Simulation summary

P1 Pb1 Pt5 (space group P4/mmm), +2.4% equibiaxial strain in (110) / r2SCAN meta-GGA / mean atomic volume: 17.0 Å³/atom
H4 Sn1 (space group I-43m) / DFT-LDA (remark: doubtful) / m<sub>e</sub>*: 0.99 mₑ
Pd1 Y1 (space group Cmcm) / mBEEF / density of states N(E) averaged over approximately E<sub>F</sub> ± 0.2 eV: 0.668 states/eV per atom / average electron speed at the Fermi level: 4.741 10⁵ m/s
Co1 Ge1 Pt1 Si3 (space group R3m) / DFT (PBEsol) / lowest optical phonon frequency at Γ (imaginary shown as negative): 78.79 1/cm
orthorhombic SrZrO<sub>3</sub> (space group Pnma) / DFT (PBEsol) / m<sub>e</sub>*: 0.68 mₑ
Rh1 Ru5 (space group C2/m), +1.2% equibiaxial strain in (001) / SevenNet-0 (machine-learned potential) / mean atomic volume: 14.1 Å³/atom
Br1 C1 N1 (space group I4mm) / r2SCAN+D4 (remark: doubtful: it includes the strain energy of another functional's geometry) / formation energy per atom: 0.41 eV atom⁻¹; vs experiment: Br1 C1 N1 (Pmmn): formation enthalpy = 33.58 kcal/mol (298 K)
Cu1 Hf1 Pb1 (space group Pnma), -2% equibiaxial strain in (100) / r2SCAN meta-GGA / density of states N(E) averaged over approximately E<sub>F</sub> ± 0.4 eV: 0.493 states/eV per atom / energy difference ΔE with respect to the unstrained lattice: 7.653 meV per atom / mean in-plane normal stress in the tension-positive convention: -3.238 GPa
C<sub>6</sub>H<sub>7</sub>NO<sub>3</sub> (space group P2<sub>1</sub>/m) / DFT-LDA / m<sub>e</sub>*: 2.92 mₑ
Pb4 Se3 Te1 (space group Cmmm) / DFT (PBEsol) / E − E(Imm2 ordering): -8.753 meV per atom
Co1 Nb1 (space group Pm-3m), lattice parameters set to CoV values / DFT (PBEsol) / density of states N(E) averaged over approximately E<sub>F</sub> ± 0.2 eV: 1.501 states/eV per atom / average electron speed at the Fermi level: 4.013 10⁵ m/s / maximum local spin moment: 0.000 μB
C<sub>12</sub>H<sub>14</sub>Ru (space group P2<sub>1</sub>2<sub>1</sub>2<sub>1</sub>), pressurized to 3 GPa / HSE06+D3(BJ) (remark: without LO-TO splitting) / highest Γ-point phonon frequency: 3262 1/cm